HSE06 hybrid DFT run on monoclinic HgSnAs2 (space group Cm) (remark: doubtful: it includes the strain energy of another functional's geometry) finished: total-energy difference E − E(ordered I-42d) = 60.94 meV per atom